Computed values

Pb3CdSnS5 (R3m) by SCAN => harmonic mean of the directional hole effective masses 0.259 m_0
AcScSeO6 (P312, trigonal) by DFT (r2SCAN) => harmonic mean of the directional hole effective masses 1.393 m_0
half-Heusler HfCoBi (F-43m, cubic) by LDA (VWN) => harmonic mean of the directional hole effective masses 0.374 m_0
LaAuO (P4/nmm, tetragonal) by DFT (r2SCAN) => harmonic mean of the directional hole effective masses 0.541 m_0
ordered Sn0.25Ge0.25Si0.5O2 (Cmm2, orthorhombic) by DFT (LDA) => harmonic mean of the directional hole effective masses 1.375 m_0
Al2BP2As (P3m1, trigonal) by mBJ => harmonic mean of the directional hole effective masses 0.338 m_0
InSiTe2S (C2, monoclinic) by BEEF-vdW => harmonic mean of the directional hole effective masses 0.567 m_0, mixing enthalpy with respect to P-31m InSiTe3 and P-31m InSiS3 9.114 meV atom⁻¹
Na3LaAc2Te6 (C2/m, monoclinic) by DFT (PBEsol) => harmonic mean of the directional hole effective masses 0.850 m_0, modulus of rigidity (Hill average) 15.34 GPa, Hill Young's modulus E_H 38.78 GPa, ω_max(Γ) of the simulation cell 145.2 cm⁻¹, mixing enthalpy with respect to R-3m NaAcTe2 and R-3m NaLaTe2 1.698 meV atom⁻¹, Poisson's ratio ν_H in the Hill approximation 0.264
Cs2KInCl6 (R-3) by vdW-DF3-opt1 (remark: doubtful) => harmonic mean of the directional hole effective masses 2.762 m_0
ordered GaAs0.8Sb0.2 (Cm, monoclinic) by DFT (r2SCAN) => harmonic mean of the directional hole effective masses 0.099 m_0
ordered Ba0.5Ca0.5AgAs0.5P0.5 (C2/m, monoclinic) by GAM (remark: doubtful: the gap is so narrow that the bands may be inverted) => harmonic mean of the directional hole effective masses 0.077 m_0
SrGe2Se3 (P-3m1, trigonal) by SCAN => harmonic mean of the directional hole effective masses 0.283 m_0
Pb3CdSe3Te (R3m, rhombohedral) by r2SCAN+rVV10 => harmonic mean of the directional hole effective masses 0.300 m_0
B5PAs2Sb2 (Imm2) by DFT (r2SCAN) => harmonic mean of the directional hole effective masses 0.220 m_0
NaCaP (F-43m) by MS0 (remark: doubtful) => harmonic mean of the directional hole effective masses 3.337 m_0
Cd2BeSSe2 (P3m1) by HLE17 => harmonic mean of the directional hole effective masses 0.501 m_0
Mg2In2O5 (R3m, rhombohedral) by DFT (PBEsol) (remark: doubtful) => harmonic mean of the directional hole effective masses 3.327 m_0
RbTaOI4 (C2, monoclinic) by rVV10 => harmonic mean of the directional hole effective masses 0.803 m_0, modulus of rigidity (Hill average) 12.40 GPa, Hill Young's modulus E_H 30.65 GPa, ω_max(Γ) of the simulation cell 449.1 cm⁻¹, Poisson's ratio ν_H in the Hill approximation 0.236
Ca4N2ClI (P-6m2) by DFT (PBEsol) => harmonic mean of the directional hole effective masses 0.570 m_0, modulus of rigidity (Hill average) 38.23 GPa, Hill Young's modulus E_H 94.53 GPa, C11 127.0 GPa, C12 38.13 GPa
CsAgOsO4 (I-4, tetragonal) by DFT (r2SCAN) => harmonic mean of the directional hole effective masses 3.325 m_0
YHS2 (Pmn21, orthorhombic) by r2SCAN+D3(BJ) => harmonic mean of the directional hole effective masses 0.744 m_0, ω_max(Γ) of the simulation cell 2639 cm⁻¹
ScRhZn3Cd (R3m) by mBEEF => harmonic mean of the directional hole effective masses 0.146 m_0
ZnCd2Al3Bi3Te3 (Cm, monoclinic) by DFT (r2SCAN) => harmonic mean of the directional hole effective masses 0.078 m_0, ω_max(Γ) of the simulation cell 297.1 cm⁻¹, mixing enthalpy with respect to R3m CdAlBiTe and R3m ZnAlBiTe -0.992 meV atom⁻¹
Ba2GaBiO6 (Fm-3m, cubic) by hybrid DFT (HSE06) (remark: doubtful) => harmonic mean of the directional hole effective masses 1.008 m_0
Rb2LiIrBr6 (P-3m1, trigonal) by DFT (LDA) => harmonic mean of the directional hole effective masses 1.723 m_0
ordered K0.5Na0.5LiSe (P4mm, tetragonal) by r2SCAN+D3(BJ) (remark: doubtful) => harmonic mean of the directional hole effective masses 0.791 m_0
RbMgSb (P4/nmm, tetragonal) by DFT (r2SCAN) => harmonic mean of the directional hole effective masses 0.528 m_0
Li2PbGeSe4 (I-42m, tetragonal) by DFT (LDA) => harmonic mean of the directional hole effective masses 0.472 m_0
CaCdAsH (P63mc, hexagonal) by MS-B86bl => harmonic mean of the directional hole effective masses 0.496 m_0
Mg2Si2P3Bi (C2, monoclinic) by MS1 (remark: doubtful) => harmonic mean of the directional hole effective masses 0.323 m_0
Ba2CdTeO6 (R-3, rhombohedral) by TASK (remark: doubtful) => harmonic mean of the directional hole effective masses 1.590 m_0
CuPF6 (Fm-3m, cubic) by DFT (r2SCAN) (remark: doubtful) => harmonic mean of the directional hole effective masses 6.623 m_0